{"compound": "(0001) face of ruthenium with 25% of its hcp hollows filled by oxygen in a 2×2 superstructure", "system": "surface Ru atom (bonded to H, O and 9 Ru; 1.2 Å below the adsorbate-free surface's top heavy atom) beside reacted PhSH (split into C6H5S (on O and Ru) and H (on Ru)), surface coverage 0.99 nm⁻²", "method": "r2SCAN ΔSCF on r2SCAN+rVV10 geometries", "remark": "its lab check passed, but had no case like this; other products may be lower", "ruthenium 3d5/2 electron binding energy below the Fermi level after calibration against a single experimental peak [eV]": 280.12, "Ru 3d5/2 relative binding energy (substrate line set to zero) [eV]": 0.12, "Ru 3d5/2 BE shift from the substrate line (initial-state part only) [eV]": 0.17, "screening component of the substrate-referenced ruthenium 3d5/2 binding-energy shift [eV]": -0.05}
{"compound": "bare, unpassivated (110) RuAl", "system": "surface Ru atom (bonded to 6 Al and 4 Ru, and to C and Al of the adsorbate; 0.2 Å above the adsorbate-free surface's top heavy atom) beside reacted AlHMe2 (split into C2H6Al (on Ru) and H (on Ru)), surface coverage 1.00 nm⁻²", "method": "RPBE ΔSCF on r2SCAN+rVV10 geometries", "remark": "its lab check passed, but had no case like this; its calibration, in a metal, may not carry over; other products may be lower", "ruthenium 3d5/2 electron binding energy below the Fermi level after calibration against a single experimental peak [eV]": 278.96}